Q: What does r2SCAN give for Sr<sub>2</sub>RuS<sub>4</sub> in I4/mmm?
A: The density of states within about 0.2 eV of the Fermi level is 0.644 states/eV per atom.

Q: What does r2SCAN give for PbHg4S5 in I4/mmm (at 2 GPa)?
A: The calculated band gap is 0.00 eV.

Task: estimate the HSE06 result for RbCd<sub>4</sub>P<sub>2</sub>As in R-3m.
Answer: calculated smallest direct gap 0.531 eV

Task: estimate the PBEsol result for VPd<sub>3</sub> in P6<sub>3</sub>/mmc (ε<sub>biax</sub> = -0.75% in the (0001) plane).
Answer: strain normal to the (0001) plane 0.570 %

Task: estimate the vdW-DF-cx result for PoSbBr in P3m1 (remark: doubtful: the gap is so narrow that the bands may be inverted).
Answer: mean electron effective mass 0.08 m_e

Task: estimate the r2SCAN+D3(BJ) result for Cs<sub>2</sub>GeCl<sub>5</sub>Br in I4mm (remark: doubtful: it includes the strain energy of another functional's geometry).
Answer: formation energy -1.68 eV/atom

Q: What does WC give for ScPt<sub>2</sub>Cd in Fm-3m?
A: The density of states within about 0.2 eV of the Fermi level is 0.481 states/eV per atom and the mean Fermi velocity is 7.395 10⁵ m/s.

Task: estimate the PBEsol result for AlBiS in Cmc2<sub>1</sub> (ε<sub>biax</sub> = -2% in the (001) plane).
Answer: volume 26.0 Å³/atom

Q: What does PBEsol give for Na<sub>5</sub>NpO<sub>6</sub> in C2/m ((100) plane strained biaxially by +2.25%, remaining dimensions unchanged)?
A: The static dielectric constant is 14.6.

Q: What does revTPSS give for ScTaC<sub>2</sub> in Pmmn (-3% strain applied along the [100] axis)?
A: The density of states within about 0.2 eV of the Fermi level is 0.152 states/eV per atom.

Q: What does PBEsol give for SbGaCl<sub>6</sub> in R-3?
A: The shear modulus (Hill average) is 18.21 GPa, the Young's modulus (Hill average) is 44.76 GPa, the elastic constant C11 is 46.52 GPa, the elastic constant C12 is 8.22 GPa and the elastic constant C13 is 21.66 GPa.

Task: estimate the r2SCAN result for La<sub>2</sub>Pd<sub>6</sub>In in P-3m1.
Answer: volume 20.1 Å³/atom